amorphous oxide with a metal composition of In:Ga:Zn = 1:4:1, O atom (of a hydroxyl; neighbours In at 2.16 Å (which has 6 O), In at 2.45 Å (6 O); H at 0.970 Å; 0.97 Å from the defect) at interstitial H (charge +1; as a hydroxyl; nearest metals In at 2.5 Å, In at 2.7 Å, Ga at 3.0 Å, In at 3.2 Å and In at 3.3 Å)
functional: LAK ΔSCF on r²SCAN geometries
remark: a learned potential made the glass; without the cell's charged background, about 0.2 eV higher per unit of positive charge
O 1s core-level shift (CLS) from the mean O binding energy in the pristine film: 0.73 eV

amorphous ternary oxide containing indium and zinc in a mole ratio of 1 to 1, O atom (of those within 4 Å) whose 1s level changes most at an O vacancy (charge +2)
functional: r²SCAN ΔSCF
remark: not checked against measurements; a learned potential made the glass; without the cell's charged background, about 0.2 eV higher per unit of positive charge; some sites aren't minima in HSE06; some sites include a lasting rearrangement of the glass
O 1s ⟨ΔE_b⟩ over 16 sites (zero at the mean O binding energy of the film without defects): 0.27 eV
O 1s core-level shift (CLS) from the mean O 1s BE of the defect-free film, minimum across 16 sites: -0.66 eV
O 1s core-level shift (CLS) from the mean O 1s BE of the defect-free film, maximum across 16 sites: 1.23 eV
average O 1s BE shift for the 6 sites with 2 In and 2 Zn nearest neighbors (vs. the O mean in the defect-free film): 0.35 eV
average O 1s BE shift for the 4 sites with 3 In and 1 Zn nearest neighbors (vs. the O mean in the defect-free film): 0.35 eV

zircon (ZrSiO4), N_{O}, charge -1, atom: O with 1 Si at 1.64 Å and 2 Zr at 2.08 to 2.32 Å, 2.5 Å from the defect
functional: r²SCAN ΔSCF
remark: such values missed their lab check
O 1s core-level shift relative to the perfect crystal: -0.63 eV
initial-state component of the oxygen 1s XPS chemical shift, referenced to the defect-free host: -0.53 eV
screening contribution to the O 1s binding-energy shift with respect to the pristine crystal: -0.10 eV

bare (0001)-oriented slab of hexagonal La2O3, surface O atom (bonded to 3 La, and to Si of the adsorbate; 0.5 Å above the adsorbate-free surface's top heavy atom) beside the adsorbed product of the step SiMe3(NMe2) → SiMe3* + NMe2*, at a coverage of 0.83/nm²
functional: r²SCAN ΔSCF on r²SCAN+rVV10 geometries
remark: its lab check passed, but had no case like this; the substrate's O line converged slowly; the product may have lower forms; a little less sure, as it converged slowly
ΔE_B(O 1s) relative to the substrate line: 2.03 eV
relaxation contribution to the O 1s chemical shift with respect to the substrate peak: 0.81 eV

amorphous Al2O3 between Mo(110) electrodes with 6.2 more O per nm², O atom (bonded to 2 Al at 1.70 to 1.85 Å and 1 Mg at 1.98 Å; bonded to the added Mg; 3.3 Å into the amorphous Al2O3 from the electrode's outer plane) at Mg on Al's site (2.5 Å into the amorphous Al2O3 from the electrode's outer plane) in a stack
functional: r²SCAN ΔSCF
remark: atoms' shifts narrowly missed their lab check; one small model of the interface; the stack has a lower, rebuilt form; the shift's zero is unsure by a few tenths of an eV
ΔBE(O 1s) vs. the defect-free a-Al2O3 average at 3–5.5 Å from the metal: -1.42 eV

bare TiN(100), O atom (bonded to H and C, and to Ti of the surface) of intact adsorbed CF3COOH, coverage 0.86 per nm²
functional: RPBE ΔSCF on r²SCAN+rVV10 geometries
remark: not checked against measurements; at best metastable, as a reacted form is lower
binding-energy shift ΔE_b of the O 1s photoemission peak after adding the work function of the surface without adsorbates, taking O attached to H and C in gas-phase CF3COOH as zero: -4.99 eV

pair of Ru(0001) electrodes separated by amorphous HfO2, O atom (bonded to 4 Hf at 2.05 to 2.69 Å; 2.1 Å from the defect's centre; 3.4 Å into the amorphous HfO2 from the electrode's outer plane) at an O vacancy (2.2 Å into the amorphous HfO2 from the electrode's outer plane) in a stack
functional: LAK ΔSCF on r²SCAN geometries
remark: atoms' shifts narrowly missed their lab check; one small model of the interface; the stack has a lower, rebuilt form; includes a wider rearrangement of the stack
XPS binding-energy shift of O 1s from the same atom's defect-free value: 0.34 eV

amorphous ZrO2 film on amorphous Al2O3, O atom (bonded to 1 H at 0.96 Å and 3 Zr at 2.21 to 2.40 Å; bonded to the added H; 0.5 Å into the amorphous ZrO2 from the interface) at interstitial H (charge +1; at the interface) in a stack
functional: PBEsol ΔSCF on HSE06 geometries
remark: atoms' shifts narrowly missed their lab check; one small model of the interface
XPS binding-energy shift of O 1s from the same atom's defect-free value: 2.43 eV
O 1s chemical shift due to initial-state effects, relative to the same atom in the defect-free system: 1.61 eV
final-state contribution to the O 1s core-level shift relative to the same atom without the defect: 0.82 eV

amorphous InGaZnO4 (cooled at 3 K/ps), O atom (neighbours Zn at 1.88 Å (which has 4 O), Ga at 1.93 Å (5 O), Zn at 1.93 Å (4 O)), defect-free, quenched sample 3
functional: r²SCAN ΔSCF
remark: not checked against measurements; a learned potential made the glass
O 1s core-level shift (CLS) from the mean O binding energy in the pristine film: -0.42 eV

orthorhombic Hf0.5Zr0.5O2 thin film between (111)-oriented TiN electrodes, with 5.6 additional oxygen atoms per square nanometer, O atom (bonded to 3 Ti at 2.10 to 2.40 Å and 2 Zr at 2.17 to 2.32 Å; 2.9 Å from the defect's centre; 1.5 Å outside the electrode's outer plane that the polarization points away from) at F on O's site (1.3 Å outside the electrode's outer plane that the polarization points away from) in a stack
functional: r²SCAN ΔSCF
remark: atoms' shifts narrowly missed their lab check; one small model of the interface; the oxide has a head-to-head domain wall; the shift's zero is unsure by a few tenths of an eV
core-level O 1s binding-energy shift (relative to the mean line 3 to 5.5 Å from the metal in the orthorhombic Hf0.5Zr0.5O2 without the defect): -0.33 eV

beta-gallium sesquioxide, C_{O}, charge +4, on the O site with 3 Ga at 1.84 to 1.94 Å, atom: O with 1 C at 1.28 Å and 1 Ga at 2.17 Å, 1.3 Å from the defect
functional: r²SCAN ΔSCF
remark: such values missed their lab check
O 1s XPS chemical shift vs. the equivalent site in the defect-free crystal: 3.10 eV
O 1s core-level shift with respect to the site-averaged pristine bulk value: 3.21 eV
initial-state term of ΔE_B(O 1s) (defective minus perfect crystal, same site): 2.61 eV
final-state term of the O 1s CLS (referenced to the equivalent site in the defect-free bulk): 0.49 eV

amorphous Al2O3 film on amorphous SiO2, O atom (bonded to 3 Al at 1.73 to 1.88 Å; 3.7 Å from the defect's centre; 5.4 Å into the amorphous Al2O3 from the interface) at an O vacancy (charge 0; 4.4 Å into the amorphous Al2O3 from the interface) in a stack
functional: HSE06 ΔSCF
remark: atoms' shifts narrowly missed their lab check; one small model of the interface; includes a wider rearrangement of the stack; atoms move off their sites
O 1s CLS vs. mean BE inside defect-free a-Al2O3: -0.39 eV

SiO2 on Si(001) under 1.5% biaxial tension, O atom (bonded to 2 Si at 1.59 to 1.65 Å with an angle of 165°; 1.6 Å from the defect's centre; 0.3 Å into the amorphous SiO2 from the interface) at a Si dangling bond (backed by two Si and one O) (charge +1; 1.0 Å into the Si from the interface) in a stack
functional: HSE06 ΔSCF
remark: atoms' shifts narrowly missed their lab check; one small model of the interface
XPS binding-energy shift of O 1s from the same atom's defect-free value: 0.93 eV

wurtzite zinc monoxide (P63mc, #186), H_{i}–Na_{Zn} complex, charge 0, atom: O with 1 H at 0.98 Å, 3 Zn at 2.10 to 2.11 Å and 1 Na at 2.27 Å, 1.0 Å from the defect
functional: HSE06 ΔSCF on r²SCAN geometries
remark: such values missed their lab check
O 1s core-level shift relative to the perfect crystal: 1.96 eV

a-HfO2/a-SiO2 between TiN(001) electrodes with 1.7 extra O atoms per nm², O atom (bonded to 3 Hf at 2.05 to 2.25 Å; 2.8 Å from the defect's centre; 4.3 Å into the amorphous HfO2 from the electrode's outer plane) at N on O's site (2.0 Å into the amorphous HfO2 from the electrode's outer plane) in a stack
functional: LAK ΔSCF on r²SCAN geometries
remark: atoms' shifts narrowly missed their lab check; one small model of the interface; the shift's zero is unsure by a few tenths of an eV
ΔBE(O 1s) vs. the defect-free a-HfO2 average at 3–5.5 Å from the metal: -0.10 eV

amorphous HfO2 film on amorphous Al2O3, O atom (bonded to 1 Al at 1.88 Å and 2 Hf at 2.05 to 2.16 Å; 2.8 Å from the defect's centre; 1.7 Å into the amorphous HfO2 from the interface) at an O vacancy (charge +2; 3.1 Å into the amorphous HfO2 from the interface) in a stack
functional: HSE06 ΔSCF
remark: atoms' shifts narrowly missed their lab check; one small model of the interface
XPS binding-energy shift of O 1s from the same atom's defect-free value: 0.87 eV

amorphous oxide with a metal composition of In:Ga:Zn = 3:1:2, hydroxyl's O at interstitial H (charge +1)
functional: HSE06 ΔSCF on r²SCAN geometries
remark: a learned potential made the glass; without the cell's charged background, about 0.2 eV higher per unit of positive charge; some sites aren't minima in HSE06; some sites include a lasting rearrangement of the glass
O 1s ⟨ΔE_b⟩ over 22 sites (zero at the mean O binding energy of the film without defects): 1.51 eV
O 1s core-level shift (CLS) from the mean O 1s BE of the defect-free film, minimum across 22 sites: 0.74 eV
O 1s core-level shift (CLS) from the mean O 1s BE of the defect-free film, maximum across 22 sites: 2.10 eV
average O 1s binding energy shift of the 3 O atoms coordinated by 2 In, with respect to the O average in the defect-free film: 1.46 eV
average O 1s BE shift for the 7 sites with 2 In and 1 Zn nearest neighbors (vs. the O mean in the defect-free film): 1.51 eV
average O 1s binding energy shift of the 5 O atoms coordinated by 3 In, with respect to the O average in the defect-free film: 1.59 eV

α-cristobalite SiO2(101) with 2.4 OSiMe3 and 2.4 OH per nm², O atom (in C7H6O; bonded to C, and to Si of the surface) of reacted benzaldehyde (turned into C8H9O (with CH3 from the slab, on Si)), coverage 0.61 per nm²
functional: PBEsol ΔSCF on r²SCAN+rVV10 geometries
remark: not checked against measurements; one of several forms of this termination; other products may be lower
core-level O 1s binding-energy shift (relative to O bonded to C in gaseous benzaldehyde): -0.89 eV

amorphous In-Ga-Zn oxide (In:Ga:Zn = 2:1:3), O atom (neighbours Ga at 1.84 Å (which has 4 O), Zn at 1.95 Å (4 O), In at 2.19 Å (6 O); 3.5 Å from the defect) at an O vacancy holding one H (charge -1; as H on metal; the missing O was bonded to 1 In, 1 Ga and 2 Zn; nearest metals In at 1.9 Å, Ga at 1.9 Å, Zn at 2.4 Å, Zn at 2.4 Å and Zn at 3.4 Å)
functional: r²SCAN ΔSCF
remark: not checked against measurements; a learned potential made the glass; it may ionize in a larger cell; metals trap two of the electrons, and in HSE06 such forms are almost never as stable as charge +1; without the cell's charged background, about 0.2 eV higher per unit of positive charge
O 1s core-level shift (CLS) from the mean O binding energy in the pristine film: -0.11 eV

clean W(110), O atom (in C2H4O; bonded to H and C, and to W of the surface) of reacted acetic acid (split into C2H4O (on W) and O (on W)), at a coverage of 0.88/nm²
functional: r²SCAN ΔSCF on r²SCAN+rVV10 geometries
remark: not checked against measurements; other products may be lower
binding-energy shift ΔE_b of the O 1s photoemission peak after adding the work function of the surface without adsorbates, taking O attached to H and C in gas-phase AcOH as zero: -2.37 eV
initial-state part of the O 1s shift (relative to O bonded to H and C in gaseous AcOH, after adding the adsorbate-free surface's work function): 1.44 eV
final-state (screening) part of the O 1s shift (relative to O bonded to H and C in gaseous AcOH, after adding the adsorbate-free surface's work function): -3.81 eV

amorphous SiO2 with a monoclinic HfO2(001) overlayer, O atom (bonded to 2 Si at 1.63 to 1.64 Å with an angle of 142°; 5.1 Å into the amorphous SiO2 from the interface) in a stack
functional: r²SCAN ΔSCF on HSE06 geometries
remark: atoms' shifts narrowly missed their lab check; one small model of the interface; includes this model's interface dipole
O 1s BE shift vs. the mean BE inside m-HfO2: 2.05 eV

Si(111), with one CH3 on each top Si atom, O atom (bonded to 2 Si of the surface) of reacted H2O2 (split into H2O (with no bond to the surface) and O (on Si)), coverage 0.87 per nm²
functional: PBEsol ΔSCF on r²SCAN+rVV10 geometries
remark: not checked against measurements; other products may be lower
BE(O 1s) − BE(O 1s of O bonded to H and O in gaseous H2O2): -6.07 eV

amorphous ternary oxide containing indium and gallium in a mole ratio of 1 to 1, O atom (neighbours In at 2.09 Å (which has 5 O), In at 2.09 Å (5 O), In at 2.15 Å (6 O); 2.42 Å from the defect) at an O vacancy (charge +2; the missing O was bonded to 3 In and 1 Ga; nearest metals Ga at 2.0 Å, In at 2.3 Å, In at 2.5 Å, In at 2.7 Å and In at 3.3 Å)
functional: LAK ΔSCF on r²SCAN geometries
remark: not checked against measurements; a learned potential made the glass; without the cell's charged background, about 0.2 eV higher per unit of positive charge
O 1s core-level shift (CLS) from the mean O binding energy in the pristine film: -0.16 eV

La-doped HfO2/SiO2 dielectric stack on the (001) surface of silicon, O atom (bonded to 1 Si at 1.62 Å, 1 Hf at 2.09 Å and 1 La at 2.65 Å; 0.2 Å into the amorphous HfO2 from the SiO2/HfO2 interface nearest the channel's upper face) in a stack
functional: PBEsol ΔSCF on HSE06 geometries
remark: atoms' shifts narrowly missed their lab check; one small model of the interface; includes this model's interface dipole
ΔE_B(O 1s) relative to the average inside the amorphous SiO2 on the upper channel face: -1.12 eV
initial-state component of the O 1s binding-energy shift, referenced to the average peak position inside the a-SiO2 on the channel's top surface: -0.53 eV
final-state term of ΔBE(O 1s) vs. avg. BE inside a-SiO2 on the channel's top side: -0.59 eV